Calculated properties

r²SCAN run on Al₂Rh₆B (Fm-3m), point defect In_Al, 1 of 8 replaced finished: ΔE_sub = 0.85 eV
r2SCAN+SOC run on Sn₃Ge₁₃ (Cm), point defect Sb_Sn (site 1 of 3), 1 of 6 replaced (remark: doubtful: it includes the strain energy of another functional's geometry) finished: ΔE_sub = 0.25 eV
TM run on ScCoTiSi2 (C2/m), Fe substituting for Co, 1 in 6 (remark: doubtful: it includes the strain energy of another functional's geometry) finished: ΔE_sub = 0.36 eV
r2SCAN-L run on AlCu₃Te₄ (P-43m), point defect Sn_Al, 1 of 4 replaced (remark: doubtful: it includes the strain energy of another functional's geometry) finished: ΔE_sub = 1.31 eV
PBEsol run on CdPb₃S₂Te₂ (Pm), point defect Na_Cd, 1 of 4 replaced (remark: doubtful) finished: ΔE_sub = -1.01 eV
LDA run on LaCa₄B₃O₁₀ (Cm), point defect S_O (site 2 of 6), 1 of 20 replaced (remark: doubtful: it includes the strain energy of another functional's geometry) finished: ΔE_sub = 4.32 eV
r2SCAN+D3(BJ) run on AuSb4Te7 (P-3m1), Sn substituting for Sb (site 2 of 2), 1 in 12 finished: ΔE_sub = -0.24 eV
PET-OMat-S (machine-learned potential) run on Cd5ZnS4Se2 (P1), Cl substituting for S (site 1 of 4), 1 in 8 finished: ΔE_sub = 0.01 eV
PET-OMat-S (machine-learned potential) run on Ag₅MgCa₄ (P4/mmm), point defect Sr_Ca (8-fold site), 1 of 16 replaced finished: ΔE_sub = 0.19 eV
r²SCAN run on Y2Co4GaGe3 (C222), Al substituting for Ge (4-fold site), 1 in 9 finished: ΔE_sub = 0.10 eV
PBEsol run on NbS (P3m1), Li substituting for Nb, 1 in 18 finished: ΔE_sub = -0.71 eV
r²SCAN run on Hf5Si3 (P-31m), La substituting for Hf (15-fold site), 1 in 30 finished: ΔE_sub = 1.54 eV
HSE06 run on Zn₆HgTe₇ (P1), point defect I_Te (site 1 of 7), 1 of 14 replaced (remark: doubtful: it includes the strain energy of another functional's geometry) finished: ΔE_sub = 1.20 eV
rVV10 run on TaMoS3Te (P2/m), Sb substituting for Mo, 1 in 4 finished: ΔE_sub = 3.46 eV
HSE06 run on AuV₅ (Cmmm), point defect Pd_Au, 1 of 4 replaced finished: ΔE_sub = -0.44 eV
r²SCAN run on NbMo7 (P4/mmm), Ta substituting for Nb, 1 in 4 finished: ΔE_sub = -0.14 eV